DFT results

formula	space group	theory	real part of the dielectric function at 633 nm	imaginary dielectric function ε$_{2}$(633 nm)
Ta4CoP	I422	r2SCAN	3.7	23
orthorhombic In$_{4}$CuPdSc$_{2}$	Amm2	r2SCAN	-0.72	20
SrMo6Te6	P-6	r²SCAN+rVV10	16	11
orthorhombic MgCa$_{3}$Sr$_{2}$	Cmmm	r2SCAN	-8.3	4.4
orthorhombic TiPt$_{2}$Si	Cmcm	r2SCAN	11	27
tetragonal Sn$_{3}$AgMg$_{4}$Ba$_{2}$	P-4m2	r2SCAN	5.4	15
TiCuSn2	P4/nmm	r2SCAN	3.3	29
monoclinic AlGaZn	C2/m	r2SCAN	-43	38